Calculated properties

Crystal, Method, Remark, "log10(k1/s⁻¹), forward step, T = 200 °C", "log10(k1/s⁻¹), forward step, T = 300 °C", "log10(k1/s⁻¹), forward step, T = 400 °C", "log10(k_rev/s⁻¹) at 300 °C, per site at unit coverages", log10 of the reaction probability per incident gas molecule at 300 °C
the reaction C2H4* → CH2CH* + H* on Al/Sc-terminated Al3Sc(111), harmonic transition-state theory on rev-vdW-DF2, this method missed its lab check on barriers, 3.7, 5.3, 6.5, 5.8, -3.0